Calculated properties

| Formula | Space group | Case | Functional | Theoretical band gap [eV] | experimental value |
|---|---|---|---|---|---|
| GeNa₄O₅SSi | No. 8 | - | PBEsol0 | 4.88 | - |
| SiTa₂(100) slab | No. 140 | 9.2 Å thick layer | PW91 | 0.00 | bulk SiTa2 (I4/mcm): band gap = 0 eV (metallic, no gap) |
| cubic SZn(110) slab | - | 3.9 Å thick layer | PBE | 2.80 | bulk SZn (sphalerite, F-43m): band gap = 3.6 eV (at Γ) |
| alpha-CdSO4 | Pmn21 | - | SCAN | 3.57 | - |